HISS run on AuCd5 (#189), on the lattice of AuAg5 finished: calculated band gap = 0.0 eV
TASK run on ZrRhBi (#216), -2% biaxial strain in the (001) plane finished: calculated band gap = 1.2 eV
HSE06 run on Cd4SSe3 (#31), at 4.5 GPa finished: calculated band gap = 1.9 eV
r²SCAN run on In3Al2P3As2 (#44), on the lattice of In3Ga2P3As2 finished: calculated band gap = 1.5 eV
HSE06 run on Ca2PtPd (#123) finished: calculated band gap = 0.0 eV
r2SCAN+rVV10 run on Hg5S2SeTe2 (#12) finished: calculated band gap = 0.0 eV
r2SCANh+SOC run on BaCaSe2O6 (#148) finished: calculated band gap = 5.6 eV
HSE12 run on Ti2TaCd (#225) finished: calculated band gap = 0.0 eV
HSE06 run on KNaNb2O6 (#6), -2.25% biaxial strain in the (001) plane, other dimensions held finished: calculated band gap = 3.4 eV
HSE06 run on MgBeZn2Se4 (R3m), on the lattice of MgBeZn2S4 finished: calculated band gap = 3.1 eV
PBEsol run on CaNiSi3 (I4mm) finished: calculated band gap = 0.0 eV
r²SCAN run on Rb2AuI (#225) finished: calculated band gap = 3.3 eV
r²SCAN run on Y2WN4 (Fddd), on the lattice of La2WN4 finished: calculated band gap = 1.7 eV
HSE12s+SOC run on BaAs3 (#12), +1.6% biaxial strain in the (001) plane (remark: doubtful) finished: calculated band gap = 0.2 eV
WC run on InO (#139), at 4 GPa finished: calculated band gap = 0.8 eV
r²SCAN run on WGe5C6 (#21), at 12 GPa finished: calculated band gap = 0.0 eV